AsCuSbTe (space group R-3m) by r2SCAN+rVV10 => theoretical band gap E_g 0.00 eV
LaF3 (space group P-3c1) by GW (G0W0@r2SCAN) => theoretical band gap E_g 11.82 eV [measured: band gap 9.7 eV]
GeO6RuSr (space group P-31c) by HSE => theoretical band gap E_g 1.71 eV
F4KLiPb (space group P21/m) by HSE => theoretical band gap E_g 5.74 eV